Calculations on GaCuBe2S4 in #121 with r²SCAN yield a conduction-band effective mass of 0.51 mₑ.